Computed values

| Compound | Space group | Case | Theory | Remark | Result |
|---|---|---|---|---|---|
| Pb2MgI6 | C2/m, #12 | ε = +3% along [010], all other strain components zero | PET-MAD-S 1.6+D3(BJ) (machine-learned potential) | without LO-TO splitting | top optical phonon 208 cm-1 |
| LuLaO3 | P-6m2, #187 | - | PBEsol | - | elastic Debye temperature 313.8 K |
| ordered Cd0.6Mg0.4S | I-4m2, #119 | - | r2SCAN | - | volume 24.3 Å³/atom |
| KLiCu2Br4 | I222 | - | HISS | - | calculated smallest direct gap 5.121 eV |